DFT results

crystal; case; method; remark; result
Si(100)-(2×1) surface with every surface dimer terminated by one F per atom; "etch step (*Si)SiF3 + HF(g) → *SiH + SiF4(g) (HF breaking the last Si-Si back bond; once the site has reacted with 2 F2), surface unit cell of 1.18 nm²"; r2SCAN+rVV10; this method missed its lab check on barriers; "barrier height measured from the adsorbed state 1.52 eV; ETS − E_separated reactants 1.21 eV; reverse activation energy from the adsorbed products 3.11 eV; overall activation energy with desorption included, taken as the largest climb from any state to a later one 1.52 eV"
Si(001)-(2×1), bare except at the reaction site; "reaction SiH2Cl* → SiHCl* + H* (decomposition of an adsorbed fragment; the group's H moves to a surface Si atom that is three or more bonds from its site, and its Si atom bonds to a surface Si atom that is two bonds from its site) at the two atoms of one dimer (Si-SiH2Cl and Ge-Cl), surface cell area 2.36 nm²"; r2SCAN+rVV10; "this method missed its lab check on barriers; a bare dimer is flat rather than buckled in some state; a spin crossing wasn't calculated; its electronic state is in doubt"; "activation energy 0.88 eV; reverse activation barrier Ea(rev) 1.54 eV"
dried a-SiO2 with strained, exposed Si sites and 1.4 free OH/nm²; reaction SiCl4 → SiCl3* + Cl* (opening one of the surface's Si-O bonds), 1.45 nm² surface unit cell; r2SCAN+rVV10; "this method missed its lab check on barriers; one patch of a glass that a learned potential made; the slab has a lower form"; "barrier height measured from the adsorbed state 0.65 eV; energy of the transition state with respect to the separated reactants 0.09 eV"
beta-Si3N4 (0001) surface, 6.0 NH2/nm² + 6.0 NH/nm²; "reaction N-W(NtBu)2(NMe2)* + NH3 → N-W(NtBu)2(NH2)* + HNMe2 (co-reactant's ligand exchange; following N-H* + W(NtBu)2(NMe2)2 → N-W(NtBu)2(NMe2)* + HNMe2; the grafted W is bonded to one NH of the surface), surface cell area 1.50 nm²"; rev-vdW-DF2//r2SCAN+rVV10; r2SCAN+rVV10 missed its lab check on barriers; "ΔE‡ (from the adsorbed state) 1.02 eV; ETS − E(separated reactants) 0.76 eV; reverse activation energy from the adsorbed products 0.77 eV; overall reaction barrier, maximum energy rise from any state to a subsequent state, including product desorption 1.02 eV"
hydroxylated α-Al2O3(0001), with 15.3 bridging OH per nm²; reaction O-H* + BCl3 → O-BCl2* + HCl (first ligand exchange), 1.37 nm² cell; HSE06-D3(BJ)//r2SCAN+rVV10; r2SCAN+rVV10 missed its lab check on barriers; "ΔE‡ (from the adsorbed state) 0.40 eV; ETS − E(separated reactants) -1.25 eV"
otherwise clean Ge(001)-2×1, strained by −3.0% in its plane; reaction Cl* + H* → HCl(g) (recombinative desorption) at neighbouring atoms of two dimers in one row (Ge-Cl and Ge-H), 2.41 nm² cell; RPBE//r2SCAN+rVV10; "r2SCAN+rVV10 missed its lab check on barriers; a state with two lone dangling bonds may have a lower, spin-polarized form"; "activation energy 1.09 eV; reverse activation energy from the adsorbed products 0.02 eV; overall reaction barrier, maximum energy rise from any state to a subsequent state, including product desorption 1.09 eV"
otherwise hydrogen-terminated silicon (001)-(2×1) with one phosphorus atom in the nearest equivalent top site not bonded to the reaction site; reaction Cl* + H* → HCl(g) (recombinative desorption) at the two atoms of one dimer (Si-Cl and Si-H), P with no H attached, in-plane cell area 2.36 nm2; r2SCAN+rVV10; "this method missed its lab check on barriers; a bare dimer is flat rather than buckled in some state; a lower path may exist; no saddle was found"; "activation energy 3.04 eV; overall reaction barrier, maximum energy rise from any state to a subsequent state, including product desorption 3.04 eV"